r²SCAN+rVV10 run on fluorinated bixbyite-type In2O3(111) with 3.4 F atoms/nm² in bridge sites, Mo atom (in F5Mo; bonded to 5 F, and to O of the surface) of reacted MoF6 (split into F5MoO (with O from the slab, on In) and F (on In)), surface coverage 0.56 nm⁻² (remark: other products may be lower) finished: length of the shortest molybdenum–fluorine bond = 1.83 Å, longest Mo–F bond length = 2.08 Å, adsorbate–surface Mo–O bond length = 1.66 Å, height z (z = 0 at the top heavy atom of the adsorbate-free surface) = 2.2 Å